compound; symmetry; system; functional; remark; result
bare Ru(0001); -; ordered monolayer of the carboxylic acid C7H5F9O2 (R-COOH → RCOO* + ½ H2, R = 1H,1H,2H,2H-perfluorohexyl), 2.65 molecules per nm², 1 per cell; rev-vdW-DF2; -; "N_gauche in the tails 0 per cell; average number of molecule–surface bonds 2 per molecule; mean O_ads–Ru_surf bond length 2.09 Å"
(110) face of zinc-blende ZnS covered with one H2S per outermost zinc atom, with one in three molecules dissociated into SH and H; -; "band of the bend of SH bonded to three Zn (the lower in wavenumber of 2 such; one mode per cell) at the reacting site after the step S-H* + HfCl4 → S-HfCl3* + HCl, supercell cross-section 1.2 nm²"; rev-vdW-DF2; "not checked against measurements; the product may have lower forms; less sure, as it couples to atoms that were held"; absolute IR intensity A per cell (E-field perpendicular to the surface) 1.8 km/mol
reaction HCOOH* → HCO* + OH* on Ir(211) precovered with 1.6 hfac per nm²; -; 1.82 nm² cell, hfac: hexafluoroacetylacetonate; harmonic transition-state theory on rev-vdW-DF2; "this method missed its lab check on clean surfaces' barriers; the barrier may be too high, as the path starts above the reactants' lowest state; any barrier to entering the layer is left out"; log10 of the unblocked reaction probability per gas-surface encounter at 300 °C (no blocking by the layer) -0.7
amorphous gallium zinc oxide with an atomic Ga:Zn ratio of 5:1; -; "O atom (of a hydroxyl; neighbours Ga at 1.92 Å (which has 5 O), Ga at 2.17 Å (5 O); H at 0.970 Å; 0.97 Å from the defect) at interstitial H (charge -1; as a hydroxyl; nearest metals Ga at 2.3 Å, Ga at 2.3 Å, Zn at 3.0 Å, Ga at 3.0 Å and Ga at 3.1 Å)"; r2SCAN ΔSCF; "a learned potential made the glass; the structure isn't a minimum in HSE06; metals trap two of the electrons; without the cell's charged background, about 0.2 eV higher per unit of positive charge"; O 1s XPS binding energy shift vs. the mean over O atoms in the defect-free film -0.12 eV
vitreous LaAlO3; -; reaction Al-O + H2 → Al-H + H-O of one molecule with one Al-O bond, at a representative 1.81 Å Al–O bond, with the attacked Al coordinated by 5 O, and the leaving O by 2 Al and 1 La at 114° and 125° to that bond; r2SCAN on r2SCAN+rVV10 geometries; "not checked against measurements; a learned potential made the glass; other bonds change too; the search is unsure in glasses with a metal"; insertion energy of the intact molecule from the gas phase to a site beside the bond in the empty glass 1.01 eV
HfF4(100) surface; -; reaction Hf* + 4 F* + 3 Hdmae(g) → Hf vacancy + HfF(dmae)3(g) + 3 HF(g) (dmae = 2-dimethylaminoethoxide) at a top Hf atom (originally bonded to 6 F), 1.52 nm^2 surface supercell; r2SCAN+rVV10; this method missed its lab check on which materials etch; energy change of the overall reaction per etched atom 3.48 eV
O vacancy near the interface of orthorhombic HfO2(100) on amorphous Al2O3; -; 5.8 Å deep on the o-HfO2 side of interface 2, site bound to 3 Hf; HSE06; "one site in one model; this method missed its lab check; includes rebonding"; mass-weighted atomic displacement on charge capture or emission, ΔQ (0/-2) 8.1 amu^½ Å
reaction MoH2(EtCp)2* → MoH2(cyclo[C(CH2CH2)CHCHCHCH])(EtCp)* + H* on Mo(110) precovered with 9.1 CO per nm²; -; cell cross-section 1.75 nm^2; harmonic transition-state theory on RPBE//rev-vdW-DF2; "an adsorbate's ring lies on the surface, and has nearly left its metal; an adsorbed state may be short-lived; the barrier may be far too high, as the path may not begin at the reactant's lowest pose; may be too fast, as any rise to the separated fragments isn't counted; the reactant is unbound in this method, so this means little"; "log10 k_fwd (s⁻¹) at 200 °C -19.1; log10 k_fwd (s⁻¹) at 300 °C -13.7; log10 k_fwd (s⁻¹) at 400 °C -9.8"
bare (100) face of MgO; -; "surface Mg atom (bonded to 5 O, and to O of the adsorbate; 0.1 Å above the adsorbate-free surface's top heavy atom; one of 2 alike) beside reacted hexafluoroacetylacetone (enol) (split into C5HF6O2 (on Mg) and H (on O)), adsorption density 0.71 nm⁻²"; r2SCAN on r2SCAN+rVV10 geometries; other products may be lower; "ground-state Bader charge of Mg 1.69 e; Bader charge on Mg in the core-hole state, including the charge of the hole 2.29 e"
interstitial H near the interface of SiO2 on relaxed Si0.25Ge0.75(001); -; 8.7 Å into the Si0.25Ge0.75 from interface 1, bonded to 1 Ge + 1 Si at charge +1, bonded to 1 Si at charge -1; HSE06; one site in one model; "spin-only total magnetic moment of the supercell, charge state 0 1 μB; closest-neighbor bond length of the H atom, to Ge, charge state 0 1.674 Å; IAO partial charge on H (charge state 0) -0.07 e; Hirshfeld spin population of the most spin-polarized atom, Ge, charge state 0 0.22 μB"
Al(CH3)2Cl adsorbed on Al/Ru-terminated RuAl(110); -; -; RPBE//rev-vdW-DF2; "the same calculation in rev-vdW-DF2 missed its lab check; some starts fell apart, so it may be short-lived"; "ΔE_ads (negative for stable adsorption) -0.85 eV; formation energy relative to Al(s), CH4(g), HCl(g) and H2(g) -0.60 eV"
amorphous-phase InGaZnO4; -; "Zn atom (bonded to 4 O; to 5 O without the defect; 3.60 Å from the defect) at an O vacancy with one H 2.3 Å away (charge -1; as H on metal; the missing O was bonded to 3 In and 1 Ga; the metals nearest to the vacant site are In at 1.9 Å, In at 1.9 Å, Ga at 2.1 Å, In at 2.6 Å and Ga at 3.6 Å)"; HSE06 on r2SCAN geometries; "such values missed their lab check; a learned potential made the glass; it may ionize in a larger cell; metals trap two of the electrons, and in HSE06 such forms are almost never as stable as charge +1"; C_Q (e²qQ/h) of ⁶⁷Zn 30.6 MHz
α-quartz SiO2; P3221; N on O's site next to interstitial Li, charge +1, spin 1/2, about C1 symmetry, nucleus: O with 2 Si at 1.59 to 1.62 Å, 2.71 Å from the atom with the most spin; HSE06; -; "isotropic part of the ¹⁷O hyperfine tensor -4.83 MHz; uniaxial hyperfine constant b of the oxygen-17 nucleus (A∥ = a + 2b) -3.68 MHz; nuclear quadrupole coupling constant of ¹⁷O -5.17 MHz; ηQ 0.14; spin density integrated over the atom's Voronoi cell 0.019 electrons; integrated s spin density inside the atomic PAW sphere 0.001 electrons"
Si0.5Ge0.5(100)-(2×1) with its dimer atoms each bearing one H; -; etch step H(g) → H (on its neighbour Si), with the surface's Ge-Si parted (the first reaction of H• near the Ge-Si back bond of (*Si)2(*SiH)GeH), near the site: one Si atom starts bonded to Si at 2.35, Ge at 2.38, Ge at 2.40, Ge at 2.41 Å, 1.22 nm² cell; HSE06-D3(BJ)//r2SCAN+rVV10; "not checked against measurements; one random arrangement of the alloy"; E(product) − E(separated reactants) -1.07 eV
monoclinic HfO2; -; Sc_Hf-v_O associate, O sublattice position coordinated by 4 Hf atoms, mean separation 2.20 Å, total spin magnetization 1 μB (charge state 0), 0 μB (charge state -1), metastable state of the 0 defect; HSE06; such energies were too low in their lab check; "vertical emission energy for recombination of a conduction band electron with the defect in charge state 0 0.74 eV; Franck-Condon photoionization energy for electron release from charge -1 2.71 eV"
third transition state of the Ga-As cleavage reaction in the aqueous etching of GaAs by HF (modeled with the Ga(OH)2(H2O)-AsH2 cluster); -; "4 further explicit waters, etchant at 1 mol/L, a path on which the metal first binds the new group; at this point: Ga-As breaks"; ωB97M-V/SMD//B3LYP-D4; -; "Ga-As Wiberg bond order (bond to the leaving group) 0.19; IAO-derived charge of the gallium center 1.35 e; net atomic charge of the leaving As from IAO population analysis 0.18 e"